Pt$_{4}$Sr$_{3}$Zn$_{4}$ (Immm, orthorhombic) by r2SCAN meta-GGA (remark: doubtful) -> density of states within about 0.4 eV of the Fermi energy 0.324 states/eV per atom
Al$_{4}$NiPt$_{4}$Ru$_{3}$ (Cm, monoclinic) by DFT-LDA -> density of states within about 0.4 eV of the Fermi energy 0.741 states/eV per atom
Mn$_{4}$NbZr (F$\bar{4}$3m, cubic) by GGA-PBEsol -> density of states within about 0.4 eV of the Fermi energy 1.328 states/eV per atom, spin polarization near the Fermi level 12.50 %, maximum site-projected spin moment 0.767 μB
LaMgRu (P31m, trigonal), neutral interstitial H atom, 27-atom simulation cell by r2SCAN+D3(BJ)-ATM -> density of states within about 0.4 eV of the Fermi energy 0.497 states/eV per atom
InSn2Sb3 (I4/mmm), S substituting for Sb (next to 1 In and 5 Sn), 1 in 15 by GGA-PBEsol (remark: doubtful) -> density of states within about 0.4 eV of the Fermi energy 0.464 states/eV per atom
C15 lanthanum dialuminide, Ge substituting for Al, 1 of 16 replaced by DFT-LDA -> density of states within about 0.4 eV of the Fermi energy 0.635 states/eV per atom
Sc4GeC2Bi (P-6m2), B substituting for C, 1 in 8 by r2SCAN meta-GGA (remark: doubtful: the cells may differ in a second way, such as a distortion that only some of them made, so their differences needn't come from the stated change) -> density of states within about 0.4 eV of the Fermi energy 0.289 states/eV per atom
MoW$_{8}$ (I4/mmm, tetragonal), neutral W vacancy defect (next to 2 Mo and 6 W), 27-atom simulation cell by r2SCAN meta-GGA -> density of states within about 0.4 eV of the Fermi energy 0.518 states/eV per atom
IrMgPtZn (F$\bar{4}$3m, cubic), neutral Mg-on-Ir antisite defect, 32-atom simulation cell by r2SCAN meta-GGA -> density of states within about 0.4 eV of the Fermi energy 0.219 states/eV per atom
corundum-type vanadium(III) oxide by GGA-PBEsol -> density of states within about 0.4 eV of the Fermi energy 0.523 states/eV per atom, spin polarization near the Fermi level 21.56 %, maximum site-projected spin moment 0.805 μB [measured: ordered moment = 1.2 μB (for V)]
HfRh$_{6}$Sb (P4/mmm, tetragonal), neutral interstitial C atom, 32-atom simulation cell by GGA-PBEsol -> density of states within about 0.4 eV of the Fermi energy 0.673 states/eV per atom
La8As3P3N (R-3m), neutral La vacancy (5-fold site), 30-atom cell by HSE06 hybrid DFT -> density of states within about 0.4 eV of the Fermi energy 0.347 states/eV per atom
Cu$_{4}$Pd$_{4}$Pt (I4/mmm, tetragonal) by r2SCAN+SOC -> density of states within about 0.4 eV of the Fermi energy 0.859 states/eV per atom
FePtRh$_{6}$ (P4/mmm, tetragonal) by r2SCAN meta-GGA -> density of states within about 0.4 eV of the Fermi energy 1.196 states/eV per atom, maximum site-projected spin moment 3.390 μB
V5B2Ge (Fmmm), Zn substituting for Ge, 1 in 4 by BLYP -> density of states within about 0.4 eV of the Fermi energy 0.596 states/eV per atom
Pt5Cu3 (P1), Pd substituting for Pt (site 4 of 5), 1 in 15 by GGA-PBEsol -> density of states within about 0.4 eV of the Fermi energy 0.884 states/eV per atom
ordered NbWS$_{2.5}$Se$_{1.5}$ (Pm, monoclinic), P substituting for Se (site 1 of 3), 1 of 6 replaced by GFN1-xTB (tight binding) -> density of states within about 0.4 eV of the Fermi energy 0.786 states/eV per atom
B$_{6}$ScV$_{2}$ (P6/mmm, hexagonal) by GGA-PBEsol -> density of states within about 0.4 eV of the Fermi energy 0.308 states/eV per atom
AuLa$_{5}$Sn$_{2}$ (Pbam, orthorhombic), Sb substituting for Sn, 12.5% Sb-doped by HSE06 hybrid DFT -> density of states within about 0.4 eV of the Fermi energy 0.742 states/eV per atom
GeMnTi (Ima2, orthorhombic) by DFT-LDA -> density of states within about 0.4 eV of the Fermi energy 0.804 states/eV per atom, spin polarization near the Fermi level -29.96 %, maximum site-projected spin moment 1.706 μB
CaNbO$_{6}$Sr$_{2}$ (P2$_{1}$/c, monoclinic) by BEEF-vdW -> density of states within about 0.4 eV of the Fermi energy 1.013 states/eV per atom
filled skutterudite Co$_{4}$Sb$_{12}$Sn, neutral Sb vacancy defect, 34-atom simulation cell by HSE06 hybrid DFT -> density of states within about 0.4 eV of the Fermi energy 0.141 states/eV per atom
IrPd3 (I4/mmm) by GGA-PBEsol -> density of states within about 0.4 eV of the Fermi energy 1.442 states/eV per atom
AuCa$_{2}$Cu (Cmmm, orthorhombic) by GGA-PBEsol -> density of states within about 0.4 eV of the Fermi energy 0.633 states/eV per atom, G$_{VRH}$ 23.40 GPa, E$_{Hill}$ 60.63 GPa, Poisson's ratio ν$_{H}$ in the Hill approximation 0.295, longitudinal wave speed c$_{L}$ in a polycrystal 3.546 km s⁻¹, transverse acoustic velocity v$_{T}$ in polycrystalline form 1.911 km s⁻¹
AgAs$_{3}$La$_{2}$Rh$_{4}$ (C222, orthorhombic) by r2SCAN+SOC -> density of states within about 0.4 eV of the Fermi energy 0.517 states/eV per atom
cubic rhenium trioxide by r2SCAN meta-GGA -> density of states within about 0.4 eV of the Fermi energy 0.231 states/eV per atom
O3-NaTiS2 (R-3m), neutral Na interstitial, 28-atom cell by r2SCAN meta-GGA -> density of states within about 0.4 eV of the Fermi energy 0.549 states/eV per atom
Ti2InN (R-3m), Ga substituting for In, 1 in 7 by HSE06 hybrid DFT -> density of states within about 0.4 eV of the Fermi energy 0.359 states/eV per atom
HfRh2Ga (I4/mmm), neutral Ga vacancy, 32-atom cell by HSE06 hybrid DFT -> density of states within about 0.4 eV of the Fermi energy 0.278 states/eV per atom
Zr5AlPb2 (C2/c), Sn substituting for Al, 1 in 4 by v2-sregTM -> density of states within about 0.4 eV of the Fermi energy 0.924 states/eV per atom
C$_{3}$Hf$_{4}$N$_{2}$Ta (Cm, monoclinic), neutral N-on-C antisite defect (next to 5 Hf and 1 Ta), 30-atom simulation cell by HSE06 hybrid DFT -> density of states within about 0.4 eV of the Fermi energy 0.213 states/eV per atom
Al$_{8}$Pt (I4/mmm, tetragonal), neutral interstitial He atom, 27-atom simulation cell by r2SCAN meta-GGA -> density of states within about 0.4 eV of the Fermi energy 0.331 states/eV per atom